{"compound": "CsBaInCl6", "space_group": "P-31c", "method": "r²SCAN+rVV10", "occupation n_5p per In atom": 1.4, "occupation n_3p per Cl atom": 5.6, "DOS-weighted average of E − E_VBM over occupied Cl 3p states [eV]": -0.80}
{"compound": "GdCd2", "space_group": "P6/mmm", "method": "r2SCAN meta-GGA", "occupation n_5d per Gd atom": 2.7, "occupied Gd 5d band center relative to the Fermi level [eV]": -1.65, "occupation n_4f per Gd atom": 7.0, "occupied Gd 4f band center relative to the Fermi level [eV]": -5.75, "occupation n_4d per Cd atom": 9.9, "occupied Cd 4d band center relative to the Fermi level [eV]": -8.96}
{"compound": "SrCu4Zn8", "space_group": "I4/mmm", "method": "r2SCAN meta-GGA", "occupation n_3d per Cu atom": 9.8, "occupied Cu 3d band center relative to the Fermi level [eV]": -3.35, "occupation n_3d per Zn atom": 10, "occupied Zn 3d band center relative to the Fermi level [eV]": -7.61}
{"compound": "BiCoF5", "space_group": "C2/c", "method": "r²SCAN+U", "occupation n_6s per Bi atom": 1.9, "DOS-weighted average of E − E_VBM over occupied Bi 6s states [eV]": -8.17, "occupation n_6p per Bi atom": 0.9, "DOS-weighted average of E − E_VBM over occupied Bi 6p states [eV]": -5.26, "occupation n_3d per Co atom": 7.1, "DOS-weighted average of E − E_VBM over occupied Co 3d states [eV]": -2.13}